First-principles data

| compound | space group | case | theory | volume per atom [A^3/atom] |
|---|---|---|---|---|
| Ba2NbO6Ti | P4/mmm, tetragonal | -1% axial strain in the [100] direction | vdW-DF-cx | 13 |